Calculations on the (11-20) surface of Si3C in R3m (16.5 Å film) with r2SCAN yield a surface energy of 0.81 J/m².